Computed values

r2SCAN with spin–orbit coupling run on PtTe [R-3m], crystal structure from r2SCAN (remark: without dispersion, so weakly bound layers or chains may lie too far apart) finished: product of bulk resistivity and electron mean free path for current along a, with constant mean free path = 10.7 ×10⁻¹⁶ Ω m², ρλ along the c axis at constant λ = 21.9 ×10⁻¹⁶ Ω m², constant-mean-free-path ρλ (harmonic mean over the three principal axes) = 12.9 ×10⁻¹⁶ Ω m²
PBEsol run on B2 HfOs, crystal structure from r2SCAN finished: ρ₀ × λ, isotropic constant electron mean free path = 23.5 ×10⁻¹⁶ Ω m²
PBEsol run on HfCoP [Pnma], r2SCAN-optimized geometry with lattice parameters b < a < c finished: product of bulk resistivity and electron mean free path for current along a, with constant mean free path = 193 ×10⁻¹⁶ Ω m², product of bulk resistivity and electron mean free path for current along b, with constant mean free path = 104 ×10⁻¹⁶ Ω m², ρλ along the c axis at constant λ = 145 ×10⁻¹⁶ Ω m², constant-mean-free-path ρλ (harmonic mean over the three principal axes) = 138 ×10⁻¹⁶ Ω m²
PBEsol run on YNi2Ge2 [I4/mmm] (remark: not checked against measurements) finished: product of bulk resistivity and electron mean free path for current along a, with constant mean free path = 12.3 ×10⁻¹⁶ Ω m², ρλ along the c axis at constant λ = 8.88 ×10⁻¹⁶ Ω m², (ρ₀λ)_avg, average over transport directions, constant mean free path = 10.9 ×10⁻¹⁶ Ω m²
LAK run on Ca2Ni12As7 [P-6], crystal structure from r2SCAN finished: product of bulk resistivity and electron mean free path for current along a, with constant mean free path = 30.2 ×10⁻¹⁶ Ω m², ρλ along the c axis at constant λ = 9.97 ×10⁻¹⁶ Ω m², constant-mean-free-path ρλ (harmonic mean over the three principal axes) = 18.0 ×10⁻¹⁶ Ω m²
HSE06 run on BaIr2Si2 [P21/c], relaxed using the r2SCAN functional, b the shortest axis and a the longest finished: constant-mean-free-path ρλ (harmonic mean over the three principal axes) = 36.9 ×10⁻¹⁶ Ω m²
r2SCAN run on LuPd2Si2 [I4/mmm] (remark: not checked against measurements) finished: product of bulk resistivity and electron mean free path for current along a, with constant mean free path = 14.5 ×10⁻¹⁶ Ω m², ρλ along the c axis at constant λ = 7.48 ×10⁻¹⁶ Ω m², (ρ₀λ)_avg, average over transport directions, constant mean free path = 11.0 ×10⁻¹⁶ Ω m²
LAK run on LuZn12 [I4/mmm], crystal structure from r2SCAN finished: product of bulk resistivity and electron mean free path for current along a, with constant mean free path = 20.3 ×10⁻¹⁶ Ω m², ρλ along the c axis at constant λ = 10.9 ×10⁻¹⁶ Ω m², constant-mean-free-path ρλ (harmonic mean over the three principal axes) = 15.7 ×10⁻¹⁶ Ω m²
r2SCAN with spin–orbit coupling run on Sr2PbGe2 [Cmmm], geometry optimized at the r²SCAN level, axis convention a < c < b finished: product of bulk resistivity and electron mean free path for current along a, with constant mean free path = 21.5 ×10⁻¹⁶ Ω m², product of bulk resistivity and electron mean free path for current along b, with constant mean free path = 37.0 ×10⁻¹⁶ Ω m², ρλ along the c axis at constant λ = 25.3 ×10⁻¹⁶ Ω m², constant-mean-free-path ρλ (harmonic mean over the three principal axes) = 26.5 ×10⁻¹⁶ Ω m²
HSE06 run on antiperovskite Sc3AlC, crystal structure from r2SCAN (remark: its Fermi surface is small, so slight doping could change this greatly) finished: ρ₀ × λ, isotropic constant electron mean free path = 162 ×10⁻¹⁶ Ω m²
LAK run on Ti2PbC MAX phase (remark: not checked against measurements) finished: product of bulk resistivity and electron mean free path for current along a, with constant mean free path = 9.42 ×10⁻¹⁶ Ω m², ρλ along the c axis at constant λ = 36.6 ×10⁻¹⁶ Ω m², (ρ₀λ)_avg, average over transport directions, constant mean free path = 12.5 ×10⁻¹⁶ Ω m²
HSE06 run on Rh6Sn5B2 [P-62m], crystal structure from r2SCAN finished: product of bulk resistivity and electron mean free path for current along a, with constant mean free path = 24.9 ×10⁻¹⁶ Ω m², ρλ along the c axis at constant λ = 21.0 ×10⁻¹⁶ Ω m², constant-mean-free-path ρλ (harmonic mean over the three principal axes) = 23.5 ×10⁻¹⁶ Ω m²
r2SCAN with spin–orbit coupling run on HfCuSi [Pnma], r2SCAN structure, axes b < a < c finished: product of bulk resistivity and electron mean free path for current along a, with constant mean free path = 14.1 ×10⁻¹⁶ Ω m², product of bulk resistivity and electron mean free path for current along b, with constant mean free path = 21.4 ×10⁻¹⁶ Ω m², ρλ along the c axis at constant λ = 23.7 ×10⁻¹⁶ Ω m², constant-mean-free-path ρλ (harmonic mean over the three principal axes) = 18.8 ×10⁻¹⁶ Ω m²
r2SCAN with spin–orbit coupling run on ScCu4In [F-43m], crystal structure from r2SCAN finished: ρ₀ × λ, isotropic constant electron mean free path = 117 ×10⁻¹⁶ Ω m²
HSE06 run on fcc Ir [Fm-3m], r2SCAN structure finished: ρ₀ × λ, isotropic constant electron mean free path = 3.91 ×10⁻¹⁶ Ω m²
LAK run on C15 ScIr2 [Fd-3m], r2SCAN structure (remark: the lattice has imaginary phonons at 295 K in one or more functionals) finished: ρ₀ × λ, isotropic constant electron mean free path = 20.0 ×10⁻¹⁶ Ω m²
LAK run on ordered Mg0.5Hg0.5 [Pm-3m], crystal structure from r2SCAN finished: ρ₀ × λ, isotropic constant electron mean free path = 8.00 ×10⁻¹⁶ Ω m²
r2SCAN run on AuBe [P213], r2SCAN structure finished: ρ₀ × λ, isotropic constant electron mean free path = 13.6 ×10⁻¹⁶ Ω m²
r2SCAN with spin–orbit coupling run on CdI2-type palladium ditelluride, crystal structure from r2SCAN (remark: without dispersion, so weakly bound layers or chains may lie too far apart) finished: product of bulk resistivity and electron mean free path for current along a, with constant mean free path = 14.1 ×10⁻¹⁶ Ω m², ρλ along the c axis at constant λ = 16.4 ×10⁻¹⁶ Ω m², constant-mean-free-path ρλ (harmonic mean over the three principal axes) = 14.8 ×10⁻¹⁶ Ω m²
r2SCAN with spin–orbit coupling run on D022 tantalum trialuminide, crystal structure from r2SCAN finished: product of bulk resistivity and electron mean free path for current along a, with constant mean free path = 78.1 ×10⁻¹⁶ Ω m², ρλ along the c axis at constant λ = 73.3 ×10⁻¹⁶ Ω m², constant-mean-free-path ρλ (harmonic mean over the three principal axes) = 76.4 ×10⁻¹⁶ Ω m²
r2SCAN run on AuGa [Pnma], r2SCAN-optimized geometry with lattice parameters b < a < c finished: product of bulk resistivity and electron mean free path for current along a, with constant mean free path = 9.41 ×10⁻¹⁶ Ω m², product of bulk resistivity and electron mean free path for current along b, with constant mean free path = 14.9 ×10⁻¹⁶ Ω m², ρλ along the c axis at constant λ = 18.8 ×10⁻¹⁶ Ω m², constant-mean-free-path ρλ (harmonic mean over the three principal axes) = 13.3 ×10⁻¹⁶ Ω m²
r2SCAN run on Li7Sn2 [Cmmm], r2SCAN-relaxed structure, c < a < b finished: product of bulk resistivity and electron mean free path for current along a, with constant mean free path = 54.6 ×10⁻¹⁶ Ω m², product of bulk resistivity and electron mean free path for current along b, with constant mean free path = 133 ×10⁻¹⁶ Ω m², ρλ along the c axis at constant λ = 28.7 ×10⁻¹⁶ Ω m², constant-mean-free-path ρλ (harmonic mean over the three principal axes) = 49.5 ×10⁻¹⁶ Ω m²
r2SCAN with spin–orbit coupling run on ZrNi4Zn [F-43m], r2SCAN structure finished: ρ₀ × λ, isotropic constant electron mean free path = 16.9 ×10⁻¹⁶ Ω m²
HSE06 run on Li2PtGa [F-43m] (remark: not checked against measurements) finished: ρ₀ × λ, isotropic constant electron mean free path = 8.50 ×10⁻¹⁶ Ω m²